Calculated properties

| formula | space group | method | result |
|---|---|---|---|
| (NH4)2SnCl6 | Fm-3m | r2SCAN+rVV10 | mean Bader basin volume (N) 15.9 Å³; mean Bader basin volume (H) 3.0 Å³; mean Bader basin volume (Sn) 12.1 Å³; mean Bader basin volume (Cl) 31.0 Å³ |
| monoclinic C$_{4}$H$_{8}$N$_{2}$O$_{6}$U | C2/c, monoclinic | HSE06 hybrid DFT | calculated band gap 3.2 eV |
| orthorhombic Y$_{3}$Ga$_{5}$ | Cmcm, orthorhombic | r2SCAN meta-GGA | plasma frequency 3.11 eV; rms Fermi velocity 3.95 ×10⁵ m/s; resistivity times mean free path 21.9 ×10⁻¹⁶ Ω m²; lowest plasma frequency 2.47 eV; highest plasma frequency 3.48 eV; resistivity times mean free path along best axis 18.9 ×10⁻¹⁶ Ω m² |
| WNi4Rh | C2/m | r2SCAN meta-GGA | states at Fermi level with spin-orbit coupling 0.96 per eV per atom; cohesive energy with spin-orbit coupling 5.20 eV/atom |
| tetragonal Mg$_{2}$Ru$_{5}$AlB$_{2}$ | P4/mbm, tetragonal | r2SCAN meta-GGA | nearest neighbours (Ru–B) 2.16 Å; nearest neighbours (Ru–Al) 2.56 Å; nearest neighbours (Mg–B) 2.62 Å |
| monoclinic KFeGaF$_{6}$ | C2/c, monoclinic | r2SCAN+U | mean Bader charge (K) 0.92 e; mean Bader charge (Fe) 1.60 e; mean Bader charge (Ga) 2.19 e; mean Bader charge (F) -0.78 e |
| monoclinic Li$_{5}$SbO$_{4}$ | P2$_{1}$/m, monoclinic | r2SCAN meta-GGA | mean Bader basin volume (Li) 3.2 Å³; mean Bader basin volume (Sb) 21.4 Å³; mean Bader basin volume (O) 18.5 Å³ |
| tetragonal CaPd$_{4}$Ga$_{2}$ | P4$_{2}$/mnm, tetragonal | r2SCAN meta-GGA | mean Bader charge (Ca) 1.43 e; mean Bader charge (Pd) -0.53 e; mean Bader charge (Ga) 0.33 e |